First-principles data

[r²SCAN] diffusion of the interstitial C along the Σ5 (310)[001] symmetric tilt grain boundary in θ-CuAl2 (remark: not checked against measurements; some host atoms leave their sites in the lowest form): segregation energy relative to the same defect in bulk CuAl2 (negative = favourable) = -0.29 eV